Y3Rh2Si3 in Cmcm was studied in r2SCAN+rVV10, where its intraband plasma frequency maximised over crystal directions equals 2.82 eV and its intermediate-to-minimum plasma frequency ratio equals 1.1. Within DFT-r2SCAN, Sc3BeAl3Ge2 in P-62m is found to have a theoretical density of 4.05 g cm⁻³, a decomposition energy (negative if stable) of 17 meV per atom, a cohesive energy of 4.44 eV atom⁻¹ and a DOS at EF of 0.38 per eV per atom. CsAlTiO₄ in Imm2 was studied in DFT-r2SCAN, where its formation enthalpy equals -3.1 eV atom⁻¹. YScS₂I₂ in Pmm2 was studied in the Bethe-Salpeter equation (on r2SCAN's bands), where its Bethe-Salpeter binding energy Eb of the first singlet exciton equals 0.310 eV, its splitting between the lowest singlet and the lowest bright exciton equals 0.000 meV, its total oscillator strength density of the lowest-lying bright exciton equals 0.17 per nm³, its first bright exciton's oscillator strength in its most strongly absorbed polarisation equals 0.5 per nm³ and its ΔEST equals 39.3 meV. Within r2SCAN+rVV10, TlPbSeCl in P4/mmm is found to have a formation enthalpy of -0.8 eV atom⁻¹. Al2SiO5 in Pnnm was studied in DFT-r2SCAN, where its formation enthalpy equals -3.2 eV atom⁻¹. Experiment gives it a formation enthalpy of -2590 kJ/mol (andalusite, 298 K). Within DFT-r2SCAN, Ti₂MoP₂H₂ in R3̄m is found to have a total magnetic moment per atom of 0.0 μ_B/atom. Within r2SCAN with independent particles and HSE06's gap, at long wavelengths, Nb2O5 in P2/m is found to have a static birefringence Δn (IPA) of 0.346 and an independent-particle refractive index in the long-wavelength limit of 2.36. In experiments on Nb2O5 (B, C2/c), the refractive index is 2.64 (at 632.8 nm). Within DFT-HSE06, BaAlSiH in P3m1 is found to have a volume of 21 A^3/atom. Within DFT-r2SCAN, KTlCl₂ in Fm3̄m is found to have an electronic dielectric constant of 3.54, a min ω_opt(Γ) of 60 1/cm, a maximum zone-center phonon frequency with LO-TO splitting of 184 1/cm and a mean polar phonon frequency of 67 1/cm. Within DFT-PBEsol, Zr5Pb3Te in P63/mcm is found to have a formation enthalpy of -0.5 eV atom⁻¹. Rh₃InPb₂ in P6̄m2 was studied in r2SCAN+rVV10, from the Fermi surface, where its average plasma frequency equals 4.41 eV.